Calculated properties

Task: estimate the SCAN result for CsRbLi2Hg2Te4 in Cmm2 (remark: doubtful: it includes the strain energy of another functional's geometry).
Answer: CsLiHgTe2–RbLiHgTe2 mixing energy (Cmme endmembers as reference) 1.595 meV atom⁻¹